DFT results

## NdNi₄Cd [F-43m]
DFT (r2SCAN) results
remark: 4f moments left out
normalized volume derivative of the magnetic moment, (V/M)(dM/dV): 2.22
K: 136 GPa

## TlLaMgBr₆ [P-31c]
r2SCAN+rVV10 results
E_above_hull: 81 meV/atom
cohesive energy per atom: 3.66 eV per atom
ρ_calc: 4.45 g/cc
formation energy E_f calculated with spin–orbit coupling (SOC): -1.714 eV per atom

## La₂IrAg [P2₁/m]
DFT (r2SCAN) results
stiffness coefficient c44: 21.5 GPa
stiffness coefficient c55: 15.6 GPa
stiffness coefficient c66: 25.8 GPa
stiffness coefficient c15: 7.1 GPa
stiffness coefficient c25: 2.9 GPa
stiffness coefficient c35: -1.9 GPa

## Mg₃NiIr₂In₃ [P-62m]
DFT (r2SCAN) results
D(EF): 0.40 per eV per atom